Calculations on a neutral Ge-on-In antisite defect (Ge_In) in ZnIn2GeO6 (space group C2/m) (40-atom supercell) with DFT (PBEsol) yield a computed largest gap near EF of 0.547 eV and a computed energy gap between occupied and unoccupied states of 0.000 eV.

Calculations on the (100) surface of InMnF3 (space group C2/m) (10.8 Å film) with HSE06 hybrid DFT (remark: not the ground state) yield an ionization potential (IP) of 5.87 eV.

With SG4, we obtain for a Ti2Ag(101) slab (space group I4/mmm) (slab thickness = 14.1 Å) (remark: doubtful: it includes the strain energy of another functional's geometry) a surface energy γ of 2.11 J/m².

Calculations on a Hf2Ni3CuAl2(11-20) slab (space group P3m1) (slab thickness = 6.1 Å) with DFT-LDA yield a DOS within ~0.2 eV of EF of 0.868 states/eV per atom.

Calculations on Ga2Al2BAs5 (space group R3m) with HISS yield a computed min. direct gap of 1.123 eV.

With HSE06 hybrid DFT, we obtain for Bi substituting for S in Sr2Fe3O3S2 (space group Pbam) (1 in 8) a DOS within ~0.4 eV of EF of 0.016 states/eV per atom, a net spin magnetisation per cell of 47 μ_B and a maximum atom-resolved spin moment of 3.524 μ_B.

Calculations on a neutral Te monovacancy (V_Te) (site 8 of 8) in Ti2Pd3Te8Se2 (space group P3m1) (45-atom cell, chemical potentials of the pure elements) with optB88-vdW (remark: doubtful: it includes the strain energy of another functional's geometry) yield an E_f of 1.63 eV.

With DFT-LDA, we obtain for the (110) surface of K3BAs2 (space group C2/c) (19.0 Å film) an ionization potential (IP) of 3.05 eV.